LAK on r2SCAN geometries run on amorphous mixed oxide of indium, gallium and zinc in the atomic proportions 5:1:6, O atom (bonded to 2 In and 2 Zn; 2.93 Å from the defect) at an O vacancy holding one H (charge +1; as H on metal; the missing O was bonded to 1 In and 3 Zn; nearest metals Zn at 1.8 Å, In at 2.1 Å, Zn at 2.4 Å, Zn at 2.4 Å and In at 3.6 Å) (remark: such values missed their lab check; a learned potential made the glass) finished: ¹⁷O C_Q = 1.25 MHz